Simulation summary

compound	symmetry	case	functional	remark	result
Ga5AlAs3Sb3	Cm, No. 8	V_Ga^{0} defect (site 4 of 5), relative to the pure elements, supercell of 36 atoms	DFT (r2SCAN)	-	formation energy 3.11 eV
CdCrF6	R-3, No. 148	Bi_Cd defect, 1 out of 4	DFT-PBEsol	-	computed occupied-unoccupied gap 0.000 eV
Al5As3Se3	Pm, No. 6	H_i^{0} defect, supercell size: 33 atoms	DFT (r2SCAN)	-	maximum atomic displacement in the host lattice 0.172 Å
chalcostibite CuSbS2	Pnma	Si substituting for S (3-fold site), 1 in 16	DFT (LDA)	doubtful: it includes the strain energy of another functional's geometry	substitutional energy 2.24 eV